Crystal; Symmetry; Functional; Remark; Result
MgGa5O8; F-43m; BLYP; doubtful: it includes the strain energy of another functional's geometry; ΔHf -1.9 eV atom⁻¹
Sr3Ca3Ga4As8; C2; HSE06 hybrid DFT; -; "ω_max(Γ) of the simulation cell 254.0 cm⁻¹; energy relative to the composition-weighted average of Ca3Ga2As4 and Sr3Ga2As4 in their C2/c forms 5.931 meV/atom"
As2 Cd1 Mg1 O8 Sr1; R3; DSH; -; computed band gap Eg 6.3 eV
Cs1 Rb1 Se1; F-43m; DFT (PBEsol); doubtful; directional harmonic mean hole mass ⟨1/mh*⟩⁻¹ 2.036 m₀